Computed values

According to r²SCAN, Cs3VO(CO3)(O2)2 (Cm) has a splitting of the top two valence bands of 0.26 eV.
At the r²SCAN level, Cd<sub>4</sub>ZnO<sub>5</sub> (R3m, No. 160) shows a splitting of the top two valence bands of 0.00 eV.
At the r²SCAN level, BiCdS<sub>2</sub>Br (C2/m, No. 12) shows a splitting of the top two valence bands of 0.24 eV.
According to r2SCAN+rVV10, C<sub>12</sub>H<sub>13</sub>N<sub>3</sub>O<sub>4</sub>S (P-1, No. 2) has a splitting of the top two valence bands of 0.00 eV.
According to r²SCAN, Ag<sub>2</sub>Cd<sub>3</sub>P<sub>10</sub> (R3m, No. 160) has a splitting of the top two valence bands of 0.00 eV.
According to r2SCAN+rVV10, Rb2Li2HfSe4 (C2/m) has a splitting of the top two valence bands of 0.09 eV.
At the r²SCAN level, RbNaMgO<sub>2</sub> (C2/c, No. 15) shows a splitting of the top two valence bands of 0.00 eV.
According to r²SCAN, Rb<sub>2</sub>In<sub>3</sub> (I4/mmm, No. 139) has a splitting of the top two valence bands of 0.20 eV.
At the r2SCAN+rVV10 level, Na3DyCl6 (P21/c) shows a splitting of the top two valence bands of 0.00 eV.
According to r2SCAN+rVV10, Ba<sub>3</sub>AsN (P6<sub>3</sub>/mmc, No. 194) has a splitting of the top two valence bands of 0.14 eV.
At the r2SCAN+rVV10 level, K<sub>2</sub>BaZn<sub>2</sub>S<sub>4</sub> (C2/m, No. 12) shows a splitting of the top two valence bands of 0.12 eV.
At the r²SCAN level, xenotime-type LuPO<sub>4</sub> shows a splitting of the top two valence bands of 0.00 eV.
At the r2SCAN+rVV10 level, C<sub>5</sub>H<sub>5</sub>BrN<sub>2</sub> (P2<sub>1</sub>/c, No. 14) shows a splitting of the top two valence bands of 0.00 eV.
At the r2SCAN+rVV10 level, NH<sub>4</sub>AlBr<sub>4</sub> (I4<sub>1</sub>/a, No. 88) shows a splitting of the top two valence bands of 0.00 eV.
At the r²SCAN level, CdBeS<sub>2</sub> (Pmc2<sub>1</sub>, No. 26) shows a splitting of the top two valence bands of 0.23 eV.
According to r²SCAN, CaBiO<sub>2</sub>At (I4mm, No. 107) has a splitting of the top two valence bands of 0.78 eV.
At the r2SCAN+rVV10 level, CdZnSe<sub>2</sub> (Cm, No. 8) shows a splitting of the top two valence bands of 0.01 eV.
At the r²SCAN level, KAsO<sub>3</sub> (Pbcn, No. 60) shows a splitting of the top two valence bands of 0.00 eV.
According to r2SCAN+rVV10, C<sub>14</sub>H<sub>18</sub>N<sub>2</sub>OS (P-1, No. 2) has a splitting of the top two valence bands of 0.01 eV.
At the r2SCAN+rVV10 level, KTlSiSeS<sub>2</sub> (C2/m, No. 12) shows a splitting of the top two valence bands of 0.05 eV.
According to r²SCAN, Ba₃TiMoO₈ (R3m) has a splitting of the top two valence bands of 0.00 eV.
According to r²SCAN, CaGa<sub>2</sub>TeO<sub>6</sub> (C2/c, No. 15) has a splitting of the top two valence bands of 0.00 eV.
According to r²SCAN, Hg<sub>2</sub>ZnS<sub>3</sub> (Cmc2<sub>1</sub>, No. 36) has a splitting of the top two valence bands of 0.00 eV.
According to r²SCAN, La(SeO<sub>3</sub>)F (P2<sub>1</sub>/m, No. 11) has a splitting of the top two valence bands of 0.00 eV.
According to r²SCAN, RbGe<sub>3</sub>NbO<sub>9</sub> (P-6c2, No. 188) has a splitting of the top two valence bands of 0.01 eV.
At the r²SCAN level, AuScAs2O7 (C2) shows a splitting of the top two valence bands of 0.32 eV.
According to r²SCAN, Y2Zr2O7 (C2/m) has a splitting of the top two valence bands of 0.03 eV.
According to r2SCAN+rVV10, C<sub>5</sub>H<sub>5</sub>BBrNO<sub>2</sub> (P2<sub>1</sub>/c, No. 14) has a splitting of the top two valence bands of 0.00 eV.
At the r2SCAN+rVV10 level, C<sub>3</sub>H<sub>3</sub>NOS<sub>2</sub> (P2<sub>1</sub>/c, No. 14) shows a splitting of the top two valence bands of 0.00 eV.
According to r²SCAN, Rb3Mg2H7 (I4/mmm) has a splitting of the top two valence bands of 0.16 eV.
At the r2SCAN+rVV10 level, C8H15FN6O4S (P-1) shows a splitting of the top two valence bands of 0.01 eV.
At the r2SCAN+rVV10 level, ZnCl<sub>6</sub> (P-1, No. 2) shows a splitting of the top two valence bands of 0.10 eV.